first transition state in the aqueous cleavage of the B-F bond of [B(OH)2F-F]⁻ by water (helped by HF), 3 further explicit waters, etchant at 1 mol/L, dissociative path; at this point: B-F breaks and H transfer by ωB97M-V/SMD//B3LYP-D4 => B-F Wiberg bond order (bond to the leaving group) 0.25, intrinsic atomic orbital charge on the central B 1.00 e, intrinsic atomic orbital charge on the leaving F -0.61 e